compound, space group, case, theory, remark, surface energy [J/m2]
SiC2H3F3, Pma2, (001) surface, r2SCAN+rVV10, -, 0.10
calcite-type aluminum orthoborate, -, (10-14) slab, r2SCAN, -, 1.06
Zn3Tl2S4, Ibam, (001) slab, r2SCAN, may be polar, 0.71
GaSi2C4P, I-42m, (103) slab, r2SCAN, -, 2.98
Ti3Pt4C2, R-3m, (10-11) surface, r2SCAN, perhaps lowered by a distortion, 1.59
Be2NaBO4, I-42m, (103) slab, r2SCAN, -, 0.21
BeSb2, C2/c, (221) slab, r2SCAN+rVV10, -, 0.73
SnCa, Cmcm, (101) slab, r2SCAN, -, 0.60
yttrium monosilicide (YSi), Fm-3m, (331) slab, r2SCAN+rVV10, -, 0.78
AgMg2InS4, Cm, (31-3) surface, r2SCAN, -, 0.56
Mo3C, P4/nmm, (001) slab, PBEsol, -, 2.04
Ga2Zn13O16, I4/mmm, (310) slab, r2SCAN, may be polar, 1.12
NiMgLa4, F-43m, "(331) slab, no spin", PBEsol, -, 0.94
Ca2PbY2O10B2, P21/c, (102) slab, r2SCAN, -, 1.02
Sb7Te, R3m, (10-11) slab, r2SCAN+D4, -, 0.35
Zn2Ni6C, P4/mmm, (100) slab, r2SCAN, -, 1.99